compound, symmetry, theory, remark, result
GaN–a-Ge₂Ta₂O₉ interface, -, r2SCAN with hybrid band edges, a learned potential made the glass, valence-band offset (semiconductor minus the insulator) 1.64 eV
SnO monolayer contacted by 1T-TaS₂, -, r2SCAN+rVV10 with HSE06 band edges, "this method failed a lab check: a barrier's change between two contacts, against spectra", Schottky barrier height for electrons 2.71 eV; Schottky barrier height for holes 1.28 eV
LiBr(100) on a Zn₂SnO₄(001) [spinel (100)] substrate, -, r2SCAN+rVV10, -, shortest nearest-neighbor distance across the interface 1.90 Å
"(Al,Po)O_x-inserted amorphous SiO₂/HfO₂ (inserted cations: 75% Al, 25% Po)", -, r2SCAN meta-GGA, a learned potential made the glass, thickness increment Δt 2.23 Å; formation energy E_f per cation (crystalline oxide reference) 0.273 eV
NbIr₃(110) on a BAs(110) substrate, -, r2SCAN+rVV10, this method failed a lab check: work of separation, interfacial work of separation 3.92 J/m^2
Ru(10-10) on a ScAl₃(100) substrate, -, r2SCAN+rVV10, -, interfacial work of separation 4.46 J/m^2; shortest nearest-neighbor distance across the interface 2.34 Å; ΔΦ (film relative to the substrate) 0.414 eV
"Im-3m W(110) on R-3c Al2O3(0001), fit 3", -, r2SCAN+rVV10, this method failed a lab check: work of separation, interfacial work of separation 1.36 J/m^2
alpha-alumina, R-3c, r2SCAN+rVV10, -, r2SCAN+rVV10 work of adhesion W_ad with Ni(111) 1.68 J/m^2
WSe₂(0001) on a CaO(100) substrate, -, r2SCAN+rVV10, -, interfacial work of separation 0.389 J/m^2; shortest nearest-neighbor distance across the interface 3.22 Å; interface dipole 0.258 eV
LaRu₂(100) on a SrO(100) substrate, -, r2SCAN+rVV10, this method failed a lab check: work of separation, interfacial work of separation 1.74 J/m^2
KAlF₄(102) on a BiO₂(100) substrate, -, r2SCAN+rVV10, -, interfacial work of separation 0.398 J/m^2; shortest nearest-neighbor distance across the interface 2.64 Å; interface dipole 0.124 eV
ScHf3N4, Pm-3m, r2SCAN meta-GGA, -, G 184 GPa; elastic modulus (E) 449 GPa